{"formula": "amorphous InGaZnO4 (a-InGaZnO4)", "case": "Zn atom (bonded to 5 O; to 4 O without the defect; 2.16 Å from the defect) at interstitial H (charge -1; as a hydroxyl; nearest metals Zn at 2.2 Å, Ga at 2.4 Å, Ga at 2.6 Å, In at 2.7 Å and Ga at 3.1 Å)", "xc": "DFT (r2SCAN)", "remark": "such values missed their lab check; a learned potential made the glass; the structure isn't a minimum in HSE06; metals trap two of the electrons, and in HSE06 such forms are almost never as stable as charge +1; includes a lasting rearrangement of the glass", "quadrupole coupling C_Q of ⁶⁷Zn [MHz]": 21.7, "field-gradient asymmetry η": 0.69}